porous OSG (SiCOH) with CH3/Si = 2/3 (Si27C18O45H54 cell), reaction Si-CH3 + CH3OH → Si-OCH3 + CH4 of one molecule with one Si-CH3 bond, at one 1.83 Å bond picked as typical, with the attacked Si bonded to 3 O and 1 C, and the leaving C to 3 H and 1 Si at angles of 110°, 110° and 112° to the bond / r2SCAN on r2SCAN+rVV10 geometries (remark: barely checked against measurements; the glass is a bond-switching model; probably about 0.2 eV too low, to judge by coupled cluster on molecules) / TS energy (relative to the isolated molecule and bare glass) 1.81 eV / activation energy Ea from the lowest-energy pre-reaction state at the bond 2.11 eV